Calculations on oxygen vacancy in amorphous Sn–Zn–O (Sn:Zn = 1:1) (sample of 24 electron-trapping sites, Fermi energy at the conduction band edge) with HISS (remark: a learned potential made the glass; not checked against measurements) yield a proportion of sites with a stable charge of 0 of 88 % and a proportion of sites with a stable charge of +2 of 12 %.